Q: What does rev-vdW-DF2 on r2SCAN+rVV10 geometries give for the reaction Si-N + HBr → Si-Br + H-N of one molecule with one Si-N bond in amorphous Si₅₂N₅₆H₁₆ (a model of Si-rich SiN:H at 13 at.% H concentration) (cleavage of one typical 1.75 Å bond between the attacked Si (bonded to 1 H, 3 N) and N (bonded to 3 Si, at 108° and 133° to the cleaved bond)) (remark: not checked against measurements; the glass is a bond-switching model)?
A: The energy of the molecule beside the bond before it reacts (relative to the free gas and the empty glass) is 1.64 eV.

Q: What does r2SCAN+rVV10 give for the reaction S-S + NH3 → S-NH2 + H-S of one molecule with one S-S bond in GeS₂ in non-crystalline form (at one 2.05 Å bond picked for a low transition state and for a low product, with the attacked S bonded to 1 S and 1 Ge, and the leaving S to 1 S and 1 Ge at an angle of 104° to the bond) (remark: not checked against measurements; a learned potential made the glass; other bonds change too)?
A: The energy of the molecule beside the bond before it reacts (relative to the free gas and the empty glass) is -1.58 eV.

Task: estimate the r2SCAN+rVV10 result for the reaction Ge-Ge + NH3 → Ge-NH2 + H-Ge of one molecule with one Ge-Ge bond in amorphous GeSe (at one 2.5 Å bond picked for a low transition state and for a low product, with the attacked Ge bonded to 3 Se and 1 Ge, and the leaving Ge to 4 Ge at angles of 82°, 107° and 112° to the bond) (remark: not checked against measurements; a learned potential made the glass).
Answer: energy of the molecule beside the bond before it reacts (relative to the free gas and the empty glass) -0.09 eV

Q: What does r2SCAN+rVV10 give for the reaction P-O + H2S → P-SH + H-O of one molecule with one P-O bond in phosphosilicate glass (PSG) with P:Si = 1:8 (Si₃₂P₄O₇₄ model) (for one 1.58 Å P–O bond chosen for a low-energy transition state, attacked P bonded to 4 O, leaving O bonded to 1 P and 1 Si with a bond angle of 143°) (remark: not checked against measurements; the glass is a bond-switching model)?
A: The energy of the molecule beside the bond before it reacts (relative to the free gas and the empty glass) is -0.45 eV.

Q: What does r2SCAN on r2SCAN+rVV10 geometries give for the reaction Si-C + H2S → Si-SH + H-C of one molecule with one Si-C bond in Si₄₀O₄₀N₁₈C₁₀H₁₄ model of amorphous SiOCN with 11 at.% hydrogen (at a representative 1.88 Å bond, Si site with 2 O, 1 N and 1 C, departing C bonded to 4 Si at 105°, 111° and 122° to the bond) (remark: not checked against measurements; the glass is a bond-switching model)?
A: The energy of the molecule beside the bond before it reacts (relative to the free gas and the empty glass) is -0.10 eV.